{"formula": "AgCuFr2S4Ti", "sg": "C222", "xc": "PBEsol", "remark": "without LO-TO splitting", "maximum zone-center phonon frequency (no LO-TO splitting) [cm⁻¹]": 420}
{"formula": "CaCo2Ge2", "sg": "I4/mmm", "xc": "HSE06", "remark": "without LO-TO splitting", "maximum zone-center phonon frequency (no LO-TO splitting) [cm⁻¹]": 315}